## Cl at the Σ9 symmetric tilt GB in fcc Cu with boundary plane (221) and tilt axis [1-10], areal solute density 1.3 atoms/nm²
RPBE results
remark: the same calculation in r2SCAN missed its lab check
segregation energy from its most stable site in bulk Cu (negative if bound) (most stable site): -0.64 eV